Computed values

| formula | space group | theory | result |
|---|---|---|---|
| Sr2ScTaO6 | R-3, rhombohedral | r²SCAN | calculated density 6.295 g cm⁻³; mean distance to the closest neighbouring atom 2.110 angstrom; lattice constant a 5.718 angstrom; lattice parameter c 13.89 angstrom; mean distance d_avg of the 6 nearest atoms from the Ta site 1.986 angstrom |
| BeZn3SeTe3 | Pmm2, orthorhombic | r²SCAN | calculated density 5.433 g cm⁻³; mean distance to the closest neighbouring atom 2.479 angstrom; lattice constant a 4.155 angstrom; b-axis length 8.373 angstrom; lattice parameter c 5.860 angstrom; mean distance d_avg of the 4 nearest atoms from the Be site 2.418 angstrom |